Computed values

## zinc-blende GaAs (F-43m), S on As's site next to a vacancy of Ga, charge -2, atom: As with 3 Ga at 2.42 to 2.43 Å, 2.2 Å from the defect
PBEsol ΔSCF on r²SCAN geometries results
remark: such values missed their lab check; one k-point can split like atoms by about 0.3 eV
As 3d XPS chemical shift relative to the defect-free host: -1.03 eV

## the gas-phase reaction Al(CH3CH(CH3)O)(CH3)2 + Si(O)(OSiH3)2 → Al(OSi(OSiH3)2(OCH(CH3)2))(CH3)2, second reactant: a molecular model of a silanone, which is an Si=O; surface modeled: silica
ωB97M-V//ωB97X-D3(BJ) results
remark: not checked against measurements; the new group bends back onto the metal, which a surface may not allow; the bond is only partly broken in the product
reaction Gibbs free energy (T = 300 °C, p = 1 bar): -235.6 kJ/mol
reaction Gibbs free energy (T = 400 °C, p = 1 bar): -214.1 kJ/mol

## gaseous PtMe3(NH2)⁻, doublet, anion of: amidotrimethylplatinum
ωB97X-D3(BJ) results
minimum center–ligand bond length r(Pt–C): 2.061 Å
longest center-to-ligand Pt–C distance: 2.122 Å
Pt–N separation: 1.959 Å
smallest angle subtended at platinum by two bonded carbon atoms: 89 °
maximum C-Pt-C angle: 179 °
minimum C-Pt-N angle: 91 °

## Ge(100)-(2×1) with one OH and one H coadsorbed on each dimer in a non-alternating arrangement along the row, N atom (in C8H25HfN4; bonded to H, 2 C and Hf) of reacted Hf(NMe2)4 (turned into C8H26HfN4O (with H2O from the slab, on Ge and O)), coverage 0.78 per nm²
HSE06 ΔSCF on r²SCAN+rVV10 geometries results
remark: its lab check passed, but had no case like this; other products may be lower
EB(N 1s) (adsorbate-free surface E_vac = 0, calibrated to one experimental line): 404.64 eV